DFT results

| formula | space group | system | functional | remark | result |
|---|---|---|---|---|---|
| marcasite-type RuP2 | Pnnm | +2% uniaxial strain along [100] | MACE-MPA-0+D3(BJ) (machine-learned potential) | without LO-TO splitting | highest-frequency Γ mode without LO–TO splitting 435 cm⁻¹ |
| CdZn2As2 | P-42m | - | DFT-PBEsol | doubtful | density of states N(E) averaged over approximately E_F ± 0.2 eV 0.167 states/eV per atom |